First-principles data

Q: What does rev-vdW-DF2//r2SCAN+rVV10 give for the removal of one surface atom as LaF3(g) on initially bare hexagonal La2O3(0001), after adsorbing 3.3 HF per nm² (1.20 nm² cell) (remark: not checked against measurements; a rebuilt layer, which a real surface needn't reach; an upper bound)?
A: The removal energy at the easiest site found, with any ligands taken from the surface is 8.09 eV.

Task: estimate the r²SCAN result for an O atom (bonded to 3 In and 1 Zn; 3.88 Å from the defect) at an O vacancy holding two H (charge +2; as one H on metal and a hydroxyl; the missing O was bonded to 4 In; nearest metals In at 1.9 Å, In at 2.0 Å, In at 2.4 Å, In at 2.6 Å and In at 3.3 Å) in a-In-Zn-O (cation ratio In:Zn = 2:1) (remark: such values missed their lab check; a learned potential made the glass; includes a lasting rearrangement of the glass).
Answer: C_Q (e²qQ/h) of ¹⁷O 3.50 MHz and EFG tensor asymmetry 0.32

Task: estimate the DD-PBE0 on HSE06 geometries result for an aluminum-for-zirconium substitution complexed with an aluminum-for-zirconium substitution in baddeleyite (zirconium dioxide) (charge -1, spin 1/2, about C1 symmetry, nucleus: Zr with 7 O at 2.09 to 2.25 Å, 4.0 Å from the atom with the most spin) (remark: this charge is never the stable one).
Answer: C_Q(⁹¹Zr) -36.5 MHz and local spin population from Voronoi analysis 0.001 electrons

Task: estimate the LAK on r2SCAN geometries result for an O atom (bonded to 2 In and 1 Ga at 1.93 to 2.11 Å) in a-In-Ga-O (cation ratio In:Ga = 1:1) (defect-free quenched configuration #7) (remark: such values missed their lab check; a learned potential made the glass).
Answer: C_Q (e²qQ/h) of ¹⁷O 4.68 MHz

Task: estimate the PBEsol on r2SCAN geometries result for Rh migration by the vacancy mechanism in AuAl2 (Fm-3m) (on Al's site, paired with a vacancy of Al) (remark: not checked against measurements; activation energies built on it missed their lab check).
Answer: migration energy for three-dimensional diffusion 2.05 eV and maximum saddle-point energy of the dopant-moving jumps, with the lowest dopant–vacancy pair as zero 2.05 eV

Q: What does rev-vdW-DF2 give for Hf(N(CH3)2)4 adsorbed on Si-terminated HfSi(210) (axes b < c < a)?
A: The d_max(C-N) within the adsorbate is 1.49 Å.

Q: What does HSE06 on r2SCAN geometries give for diamond (Fd-3m) with As on 0.781% of the C sites (1.4×10²¹ cm⁻³) (periodic array of neutral dopants, at the undoped r2SCAN lattice, no spin-orbit coupling) (remark: not checked against measurements)?
A: The doping-induced valence band edge shift (aligned at the host cores) is -0.005 eV, the spectral weight retained by the valence band edge is 99 %, the arsenic character of the valence band edge is 1.1 %, the ΔE_CBM (doped minus undoped, host cores aligned) is -0.179 eV, the band-unfolding weight of the CBM state is 96 % and the percentage contribution of arsenic to the conduction band minimum (CBM) is 6.3 %.

Q: What does r²SCAN give for a periodically ordered alloy containing 1 S_Ge per 16 Ge lattice sites in germanium (Ge) (Fd3̄m) (electrically neutral F4̄3m cell of Ge₁₅S, shear loading along [112̄] on (111), fully relaxed apart from the imposed shear)?
A: The d(Ge–S) of the most stretched bond at shear strain γ = 0% is 2.531 Å, the d(Ge–S) of the most stretched bond at shear strain γ = 1.4% is 2.545 Å, the d(Ge–S) of the most stretched bond at shear strain γ = 3.5% is 2.568 Å, the d(Ge–S) of the most stretched bond at shear strain γ = 7% is 2.602 Å, the d(Ge–S) of the most stretched bond at shear strain γ = 10.5% is 2.635 Å and the d(Ge–S) of the most stretched bond at shear strain γ = 14% is 2.654 Å.